First-principles data

Within SevenNet-l3i5 (machine-learned potential), Ti$_4$SnN$_2$O in P$\bar{6}$m2 is found to have a C$_{44}$ of 58.85 GPa, a Voigt-Reuss-Hill Poisson ratio ν$_{VRH}$ of 0.324, an aggregate compressional wave velocity V$_P$ of 6.864 km s⁻¹, a polycrystalline shear wave velocity of 3.504 km s⁻¹ and a Debye temperature from elastic constants of 504.3 K.